Simulation summary

Crystal & Case & Theory & Remark & Result \\
\hline
polar orthorhombic Hf0.5Zr0.5O2 with Ti substituting for 6.25% of the cations & (001) film, ε_xx = ε_yy = +3%, single SQS cell (Hf15Zr15Ti2O64) & HSE06 on r2SCAN+rVV10 geometries & not checked against measurements & calculated band gap E_g (counting any defect levels) 4.8 eV \\
a (101) superlattice of rutile TiO2 and HfO2 & 1 and 1 cation planes in turn, stress-free, space group Pc & DD-PBE0 on r2SCAN+rVV10 geometries & not checked against measurements & calculated band gap E_g 4.1 eV \\
polar orthorhombic ZrO2 with C substituting for 3.12% of the cations & zero stress, single Zr31CO64 SQS cell, homogeneous polarization switching with polar and spacer layers interchanged & HSE06 on r2SCAN+rVV10 geometries & - & calculated band gap E_g (at the transition state) 5.5 eV \\
polar orthorhombic (Pca21) Hf0.5Zr0.5O2 with Al on 6.25% of the cation sites and compensating vacancies on 1.56% of the O sites & clamped to the polar phase's (001) plane at 0% biaxial strain, in its own lowest orientation, one quasi-random Hf15Zr15Al2O63 cell & HSE06 on r2SCAN+rVV10 geometries & not checked against measurements & calculated band gap E_g (counting any defect levels) 5.2 eV \\
hexagonal GaN (layered, sheets fixed flat) with an average Sc cation-site occupancy of 16.7% and the dopants limited to every second layer perpendicular to c & fully relaxed Ga40Sc8N48 supercell & HSE06 on r2SCAN+rVV10 geometries & this method missed its lab check & calculated band gap E_g (counting any defect levels) 2.5 eV \\
polar orthorhombic (Pca21) HfO2 & (101) film at -2% biaxial strain & DFT (r2SCAN) & not checked against measurements & calculated band gap E_g 5.0 eV \\
polar orthorhombic (Pca21) Hf0.5Zr0.5O2 with Zn on 3.12% of the cation sites and compensating vacancies on 1.56% of the O sites & stress-free, one quasi-random Zr16Hf15ZnO63 cell & hybrid DFT (HSE06) & not checked against measurements & calculated band gap E_g (counting any defect levels) 5.2 eV \\
antipolar o-phase of ZrO2 with space group P 2_1/b 2_1/c 2_1/a (Pbca) & polar-phase (111) in-plane lattice, ε_∥ = +1%, this phase in its lowest-energy epitaxial orientation & HSE06 on r2SCAN+rVV10 geometries & not checked against measurements & calculated band gap E_g 5.4 eV \\